DFT results

Within RPBE//rev-vdW-DF2, the reaction CH3C(C)CHC(C)CH3* → CH3C(C)CHCCH3* + C* on Ru(0001) (remark: not checked against measurements) is found to have a reaction energy with each species adsorbed separately of 0.61 eV.
The reaction O-H* + MoOF4 → O-MoF4(OH)* on m-ZrO₂(1̄11) hydroxylated with 4.5 bridging OH nm⁻² (1.33 nm² cell) was studied in HSE06-D3(BJ)//r2SCAN+rVV10 (remark: not checked against measurements; other bonds change too), where its ΔE_rxn (separated reactants → adsorbed products) equals -2.69 eV.
the reaction HCl* → Cl* + H* on Mo(110) precovered with 5.3 C per nm² (1.12 nm² cell) was studied in rev-vdW-DF2 (remark: not checked against measurements; an adsorbed state may be short-lived; the surface itself rearranges; the layer rearranges into a lower form than its reference; the layer has a lower arrangement that the search missed), where its reaction energy with each species adsorbed separately equals -2.54 eV.
Within rev-vdW-DF2//r2SCAN+rVV10, the reaction MoO2Cl2 → MoOCl2* + O* at a full inhibitor layer of pyridine (bound by pyridine → C5H4N* + ½ H2; 4.7 per nm²), less one molecule per cell, on clean tungsten (110) surface (1.48 nm² cell) (remark: not checked against measurements; the inhibitors move aside, over an unknown barrier) is found to have a ΔE_rxn (separated reactants → adsorbed products) of -4.16 eV.
The reaction O-H* + HfCl4 → O-HfCl3* + HCl on a-SiO₂ (4.1 OH/nm²) (1.45 nm² cell) was studied in rev-vdW-DF2//r2SCAN+rVV10 (remark: not checked against measurements; one patch of a glass that a learned potential made; the slab has a lower form), where its ΔE_rxn (separated reactants → adsorbed products) equals -0.82 eV, its net reaction energy with reactants and products at infinite separation equals -0.43 eV and its ΔE_des (gaseous product) equals 0.40 eV.
the reaction CH₃NCH₂(a) → CH₃NCH(a) + H(a) on Al-terminated γ-TiAl(110) was studied in r2SCAN+rVV10//rev-vdW-DF2 (remark: not checked against measurements; the slab's lower magnetic state isn't used), where its reaction energy with each species adsorbed separately equals -0.45 eV.
Within rev-vdW-DF2, the reaction CCH2CH2CHCCH2CHC* → CCH2CH2CCCH2CHC* + H* on Ir(211) (remark: not checked against measurements) is found to have a reaction energy with each species adsorbed separately of -0.63 eV.
Within optB88-vdW//r2SCAN+rVV10, the reaction HfCpCl3 → C5H4Cl3Hf* + H* (by C-H scission, with the H going to the surface's N; HfCpCl3 = trichloro(cyclopentadienyl)hafnium) on bare TiN(100) (1.16 nm² cell) (remark: not checked against measurements) is found to have a ΔE_rxn (separated reactants → adsorbed products) of -1.40 eV.
Within rev-vdW-DF2//r2SCAN+rVV10, the reaction O-H* + Mo(PhEt)2 → O-Mo(PhEt)(PhEt·H)* (Mo(PhEt)2 = bis(ethylbenzene)molybdenum) at a full inhibitor layer of ethanol (bound by EtOH + OH* → C2H5O* + H2O; 5.4 per nm²), less one molecule per cell, on a-Al₂O₃ (7.2 OH/nm²) (1.11 nm² cell) (remark: not checked against measurements; a spectator ligand has slipped on or left its metal; one patch of a glass that a learned potential made; the slab has a lower form) is found to have a ΔE_rxn (separated reactants → adsorbed products) of 1.59 eV.
*CH₃CN + *O → *CH₂CN + *OH on Cu(111) was studied in rev-vdW-DF2 (remark: not checked against measurements), where its reaction energy with each species adsorbed separately equals 0.00 eV.
Within r2SCAN+rVV10//rev-vdW-DF2, the elementary step CH₂CHC(O)CHCCHC* + * → CH₂CHCO* + CHCCHC* on Rh(111) (remark: not checked against measurements; the slab's lower magnetic state isn't used) is found to have a reaction energy with each species adsorbed separately of 0.26 eV.
the reaction Ru(CH3NC(CH3)NCH2)* → Ru* + CH3NC(CH3)NCH2* on Ru/Si-terminated CsCl-type RuSi(110) was studied in rev-vdW-DF2 (remark: this method puts whole depositions too far uphill), where its reaction energy with each species adsorbed separately equals 0.64 eV.
Within r2SCAN on r2SCAN+rVV10 geometries, the reaction Si-C + H2O → Si-OH + H-C of one molecule with one Si-C bond in H-free amorphous silicon oxycarbide with 9 at.% C (Si₄₂C₁₀O₆₄ model) (at one 1.87 Å bond picked as typical, with the attacked Si bonded to 2 O and 2 C, and the leaving C to 4 Si at angles of 101°, 105° and 127° to the bond) (remark: the same calculation in r2SCAN+rVV10 missed its lab check on reaction energies; the glass is a bond-switching model) is found to have a net reaction energy E_rxn (reference: molecule in vacuum and empty glass matrix, negative values favorable) of 1.53 eV.